First-principles data

hybrid DFT (HSE06) predicts that Y-doped tetragonal (P42/nmc) ZrO2 with Y on 6.25% of cation sites and compensating vacancies on 1.56% of O sites (zero stress, one Zr30Y2O63 special quasirandom structure (SQS)) (remark: not checked against measurements) has a pseudocubic short-axis length of 5.090 Å, a pseudocubic lattice parameter b_pc, with a_pc ≤ b_pc ≤ c_pc of 5.096 Å and a longest pseudocubic lattice parameter of 5.180 Å. DFT (r2SCAN) predicts that an O atom (bonded to 3 Hf at 2.11 to 2.25 Å and 2 Ru at 2.22 to 2.42 Å; 1.9 Å into the amorphous HfO2 from the electrode's outer plane) in a stack of HfO2 (amorphous) between the (0001) faces of two ruthenium electrodes (remark: one small model of the interface; the stack has a lower, rebuilt form) has a ground-state Bader charge of O of -1.30 e and an increase in electron population on the core-hole atom from states within about 1 eV of the Fermi energy of -0.01. r2SCAN ΔSCF on r2SCAN+rVV10 geometries predicts that a C atom (in C13H17HfO; bonded to H, 2 C and Hf; C-C 1.45 to 1.46 Å, C-Hf 2.49 Å) of the adsorbed product of the step O-H* + Hf(MeCp)2Me(OMe) → O-Hf(MeCp)2(OMe)* + CH4 on hydroxylated α-Al2O3 (0001) facet with bridge-bonded OH at a surface concentration of 15.3/nm² (areal coverage of 0.73 per square nanometer) (remark: not checked against measurements; the product may have lower forms) has a core-level C 1s binding-energy shift (relative to C bonded to H, 2 C and Hf in gaseous Hf(MeCp)2Me(OMe), 1.42, 1.42 and 2.50 Å from its heavy neighbours) of -2.80 eV, an initial-state part of the C 1s shift (relative to C bonded to H, 2 C and Hf in gaseous Hf(MeCp)2Me(OMe), 1.42, 1.42 and 2.50 Å from its heavy neighbours) of -1.96 eV and a final-state (screening) part of the C 1s shift (relative to C bonded to H, 2 C and Hf in gaseous Hf(MeCp)2Me(OMe), 1.42, 1.42 and 2.50 Å from its heavy neighbours) of -0.84 eV. LC-ωPBE-D3(BJ)/SMD//B3LYP-D4 predicts that the aqueous cleavage of the Si-N bond of Si(NH2)3-NHSi(NH2)3 (a cluster model of silicon nitride) by water (3 further explicit waters, in pure water, associative path) (remark: this method missed its lab check) has a G(product complex) − G(separated reactants) at 25 °C of -53.2 kJ mol⁻¹. CCSD(T)//PBE0-D3(BJ) gives the gas-phase reaction Mo(PhEt)2 → Mo(PhEt) + PhEt (PhEt: ethylbenzene) (remark: not checked against measurements) a bond-breaking enthalpy at 298 K of 380.4 kJ mol⁻¹. DFT (r2SCAN) predicts that a Zn atom (bonded to 3 O; to 4 O without the defect; 2.51 Å from the defect) at an O vacancy holding two H (charge +2; as one H on metal and a hydroxyl; the missing O was bonded to 1 In and 3 Zn; nearest metals Zn at 1.9 Å, Zn at 1.9 Å, In at 2.4 Å, Zn at 2.5 Å and Zn at 3.0 Å) in amorphous In-Zn oxide (In:Zn = 1:3) (remark: such values missed their lab check; a learned potential made the glass) has a ⁶⁷Zn quadrupolar coupling constant C_Q of 48.4 MHz and an electric field gradient asymmetry parameter of 0.41. DFT (r2SCAN) predicts that an In atom (bonded to 5 O; 3.33 Å from the defect) (the lower in coupling of 2 such) at an O vacancy holding one H (charge -1; as H on metal; the missing O was bonded to 2 In, 1 Ga and 1 Zn; nearest metals In at 2.0 Å, Zn at 2.0 Å, Ga at 2.5 Å, In at 2.6 Å and Zn at 3.1 Å) in amorphous In-Ga-Zn oxide (In:Ga:Zn = 1:3:6) (remark: such values missed their lab check, which had only other elements; a learned potential made the glass; the structure isn't a minimum in HSE06; metals trap two of the electrons, and in HSE06 such forms are almost never as stable as charge +1; includes a lasting rearrangement of the glass; the sign means little, as η is near 1) has an indium-115 quadrupolar coupling C_Q of -209 MHz and an electric field gradient asymmetry parameter of 0.92. RPBE ΔSCF on r2SCAN+rVV10 geometries gives a Cl atom (bonded to 3 Co of the surface) of reacted MoCl5 (split into Cl4Mo (on Co) and Cl (on Co)) on bare Co(0001) surface (areal coverage of 1.19 per square nanometer) (remark: its lab check passed, but had no case like this; other products may be lower) a Cl 2p3/2 core-level binding energy relative to E_F (calibrated against one experimental peak) of 198.55 eV. PBE0-D4//rev-vdW-DF2 gives solid Ti(C11H19O4)2(NMe2)2 (C11H19O4 has SMILES CC(C)(C)OC(=O)C=C([O-])OC(C)(C)C) (molecular crystal, space group P-1, 4 formula units per primitive cell) (remark: the same calculation in rev-vdW-DF2 missed its lab check on differences between like compounds) an energy of sublimation in the static-lattice approximation of 117.8 kJ mol⁻¹, a latent heat of sublimation at 298 K, estimated by subtracting 2RT from the static energy of 112.8 kJ mol⁻¹ and a D4 term of the sublimation energy excluding zero-point and thermal effects of 140.1 kJ mol⁻¹. r2SCAN with spin–orbit coupling + Boltzmann transport with a constant relaxation time predicts that MgCo6Ge6 (P6/mmm) (r2SCAN structure) (remark: the same calculation in r2SCAN missed its lab check on Hall coefficients for a constant mean free path; so anisotropic that a polycrystal's value can lie far from the mean) has a normal Hall coefficient at 295 K (low field along a, negative for n-type conduction) of 1.73 ×10⁻¹⁰ m³/C, a low-field ordinary Hall coefficient R_H at 295 K for B ∥ c of -11.7 ×10⁻¹⁰ m³/C and a direction-averaged initial slope dρ_H/dB of the ordinary Hall resistivity at 295 K (negative if electron-like) of -2.76 ×10⁻¹⁰ m³/C. r2SCAN+rVV10 gives the reaction Mo(NtBu)2(NMe2)2 → MoC12H30N4* (in which the surface's N-Si bond parts; Mo(NtBu)2(NMe2)2 = bis(tert-butylimido)bis(dimethylamido)molybdenum) on amorphous Si3N4 with 4.3×10¹⁴ cm⁻² NH2 and 4.3×10¹⁴ cm⁻² NH (in-plane cell area 2.33 nm²) (remark: this method missed its lab check on barriers; its edge-sharing tetrahedra may be unusually reactive; one patch of a glass that a learned potential made; the slab has a lower form) an activation energy E_a referenced to the adsorbed state of 1.34 eV and an E_TS relative to the separated reactants of 0.23 eV. r2SCAN+rVV10//rev-vdW-DF2 gives an adsorbed layer of SiH3 on Si-terminated C54-TiSi2(111) (slab cell with a surface area of 1.36 nm²) (remark: not checked against measurements; the surface itself rearranges; lies above a mixture of thinner and denser layers in rev-vdW-DF2) a mean formation energy per adsorbate at 7.3 per nm², against SiH4(g) and H2(g) of -0.29 eV. DFT (r2SCAN) gives the Si_3≡Si• defect near the interface of SiO2 on Si-strained Si0.75Ge0.25(001) (0.8 Å into the Si0.75Ge0.25 from interface 2, total charge 0, reaction: Si• + HCl → Si-Cl + H) (remark: one path at one site in one model; the released atom ends up bonded, not free; not checked against measurements) an E_IS − E(DB⁰) − E(HCl, gas) of 1.06 eV, an energy of the transition state with respect to the neutral dangling bond plus free HCl of 1.42 eV, a final-state energy relative to the isolated neutral dangling bond and gas-phase HCl of 0.22 eV and an energy of the separated products relative to the separated reactants of 1.15 eV. DFT (r2SCAN) gives an In atom (bonded to 5 O; to 6 O without the defect; 2.65 Å from the defect) at an O vacancy (charge 0; the missing O was bonded to 2 In and 2 Ga; nearest metals Ga at 1.8 Å, In at 1.9 Å, Ga at 2.2 Å, In at 2.7 Å and Ga at 3.3 Å) in amorphous oxide of In and Ga in the atomic ratio 3:1 (remark: such values missed their lab check, which had only other elements; a learned potential made the glass; it may ionize in a larger cell) an indium-115 quadrupolar coupling C_Q of 264 MHz and an electric field gradient asymmetry parameter of 0.78. r2SCAN-D4//ωB97X-D3(BJ) predicts that the gas-phase ion-pair formation e⁻ + Y(iPr-fmd)2 → Y(iPr-fmd)⁺ + iPr-fmd⁻ + e⁻ (iPr-fmd: N,N'-diisopropylformamidinato) (remark: not checked against measurements) has an E_th (thermochemical, 0 K) of 7.54 eV. DFT (r2SCAN) predicts that an interstitial Al atom (Al_{i}) in molybdenum monocarbide (MoC) (P-6m2, hexagonal) (remark: not checked against measurements) has an E_sol(Al) vs. bulk Al of 5.51 eV.